{"compound": "SrMg3SnN4", "space_group": "Cm", "method": "RPA@r2SCAN", "E_f [eV/atom]": -0.73}
{"compound": "Pd2AuMg", "space_group": "P42/mmc", "method": "r2SCAN", "E_f [eV/atom]": -0.48}
{"compound": "PtLi₈ intermetallic", "space_group": "I4/mmm, No. 139", "method": "PBEsol", "E_f [eV/atom]": -0.16}
{"compound": "cadmium lanthanum yttrium oxide Cd₂La₃YO₈", "space_group": "Amm2, No. 38", "method": "MACE-MPA-0 (machine-learned potential)", "E_f [eV/atom]": -2.56}
{"compound": "MnZn₆Ga₆ intermetallic", "space_group": "C2/m, No. 12", "method": "LDA", "remark": "doubtful: it includes the strain energy of another functional's geometry", "E_f [eV/atom]": 0.05}
{"compound": "thallium manganese fluoride Tl₂MnF₆", "space_group": "P-3m1, No. 164", "method": "LDA", "E_f [eV/atom]": -2.52}
{"compound": "CoPt₃Ni₄ intermetallic", "space_group": "Imm2, No. 44", "method": "PBEsol", "E_f [eV/atom]": -0.07}
{"compound": "hafnium cobalt nickel silicide Hf₃CoNi₂Si₃", "space_group": "P3m1, No. 156", "method": "RPA@r2SCAN", "E_f [eV/atom]": -0.37}
{"compound": "vanadium carbide V₂C", "space_group": "I4/mcm, No. 140", "measured": "V2C (β, hexagonal, P63/mmc): formation enthalpy -147.4 kJ/mol (298 K)", "method": "rev-vdW-DF2", "remark": "doubtful: it includes the strain energy of another functional's geometry", "E_f [eV/atom]": -0.38}
{"compound": "Pt5Ti2Al7", "space_group": "Cmmm", "method": "PBEsol", "E_f [eV/atom]": -0.83}
{"compound": "calcium silver antimonide CaAg₆Sb₂", "space_group": "P4/mmm, No. 123", "method": "r2SCAN+SOC", "E_f [eV/atom]": -0.19}
{"compound": "MnFe₃Al₄ intermetallic", "space_group": "P4/mmm, No. 123", "method": "MACE-MPA-0 (machine-learned potential)", "E_f [eV/atom]": -0.33}